DFT results

1. Al$_{3}$AsSb$_{2}$ in No. 156, -3% (11-20) biaxial strain: GGA-PBE (remark: without LO-TO splitting) top optical phonon 363 cm-1
2. HfTeF$_{2}$ in No. 123, +2% (001) biaxial strain: RPBE (remark: without LO-TO splitting) top optical phonon 288 cm-1
3. hexagonal lanthanum oxysulfide in No. 164, under +2.25% shear between [11-20] and [1-100]: GGA-PBE (remark: without LO-TO splitting) top optical phonon 393 cm-1
4. NaAgCuF$_{4}$ in No. 7: SevenNet-l3i5 (machine-learned potential) (remark: without LO-TO splitting) top optical phonon 431 cm-1
5. Ge$_{2}$TiZrO$_{6}$ in No. 123: SevenNet-l3i5 (machine-learned potential) (remark: without LO-TO splitting) top optical phonon 882 cm-1
6. LaRe2SiC in Cmcm: PET-OMat-S (machine-learned potential) (remark: without LO-TO splitting) top optical phonon 780 cm-1
7. CsAuO in No. 63: MACE-MPA-0 (machine-learned potential) (remark: doubtful: it relaxed to a cell whose proportions differ from the given one's by over 8%; without LO-TO splitting) top optical phonon 541 cm-1
8. TaSi$_{2}$C$_{3}$ in No. 156: PET-MAD-S 1.6 (machine-learned potential) (remark: without LO-TO splitting) top optical phonon 866 cm-1
9. Pb$_{2}$NI in No. 166: GGA-PBEsol (remark: without LO-TO splitting) top optical phonon 295 cm-1
10. ZrNb4AlN6 in P3m1: PET-OMat-S (machine-learned potential) (remark: without LO-TO splitting) top optical phonon 641 cm-1
11. SnMgS2 in P4/mmm: rVV10 (remark: without LO-TO splitting) top optical phonon 167 cm-1
12. MnBN$_{2}$ in No. 187: rVV10 (remark: without LO-TO splitting) top optical phonon 1094 cm-1